[r²SCAN+U] Ni2AlO4 (Fd-3m, #227): volume = 9.6 Å^3/atom